First-principles data

WC (P-6m2, No. 187), WC-type, (11-22)[11-2-3] shear, other stress components relaxed; RPBE (remark: not checked against measurements); γ_eng at τ_peak: 28 %